Compound & Theory & Remark & Thermochemical threshold energy at 0 K [eV] \\
\hline
the gas-phase ion-pair formation e⁻ + RuCpEt(CO)2 → RuCpEt(CO)⁻ (rearranged) + CO⁺ + e⁻ & ωB97M-V//ωB97X-D3(BJ) & not checked against measurements & 14.89 \\
reaction RhH(CO)$_2$(g) + e⁻ → Rh(CO)$_2$⁺(g) + H⁻(g) + e⁻ & r2SCAN-D4//ωB97X-D3(BJ) & not checked against measurements; a ground state's spin is unsure & 10.20 \\
gas-phase dissociative electron attachment e⁻ + BMe(NMe2)2 → BMe(NMe2)⁻ + NMe2 & ωB97M-V//ωB97X-D3(BJ) & not checked against measurements & 4.78 \\
the gas-phase dissociative ionization e⁻ + AlCl(NMe2) → AlCl⁺ + NMe2 + 2 e⁻ & PBE0-D3(BJ)//ωB97X-D3(BJ) & not checked against measurements & 11.05 \\
W(CO)$_4$(NH$_3$)⁻ formation through loss of neutral CO in DEA to gaseous W(CO)$_5$(NH$_3$) & PBE0-D3(BJ)//ωB97X-D3(BJ) & not checked against measurements & 0.59 \\
the gas-phase dissociative ionization e⁻ + NH2I → NHI + H⁺ + 2 e⁻ & CCSD(T)//ωB97X-D3(BJ) & not checked against measurements & 17.61 \\
reaction WSCl$_4$(g) + e⁻ → WSCl$_3$⁺(g) + Cl⁻(g) + e⁻ & ωB97M-V//ωB97X-D3(BJ) & not checked against measurements & 7.00 \\
the gas-phase dissociative ionization e⁻ + InCl(PH3) → In(PH3)⁺ + Cl + 2 e⁻ & r2SCAN-D4//ωB97X-D3(BJ) & not checked against measurements & 9.79 \\
the gas-phase dissociative electron attachment e⁻ + GeCl4(PMe3) → GeCl3(PMe3) + Cl⁻ & B2GP-PLYP-D3(BJ)//ωB97X-D3(BJ) & not checked against measurements & -0.30 \\
gas-phase ion-pair formation e⁻ + SiMeF2 → SiF2⁻ + CH3⁺ + e⁻ & CCSD(T)//ωB97X-D3(BJ) & not checked against measurements & 11.31 \\
gas-phase dissociative electron attachment e⁻ + Si(O)MeF → SiOF⁻ + CH3 & CCSD(T)//ωB97X-D3(BJ) & not checked against measurements & 0.81 \\
the gas-phase dissociative ionization e⁻ + NiF2 → NiF + F⁺ + 2 e⁻ & CCSD(T)//ωB97X-D3(BJ) & not checked against measurements & 22.55 \\